First-principles data

[HSE] near-interfacial V_O defect with one H atom added, a-La2O3 on a-SiO2, 0.5 Å into the amorphous La2O3 from interface 1 (remark: one site in one model; includes a wider rearrangement of the stack; not checked against measurements): binding energy (positive if bound) relative to interstitial H 3.5 Å into the amorphous SiO2 (Fermi level at the CBM of amorphous La2O3) = 0.61 eV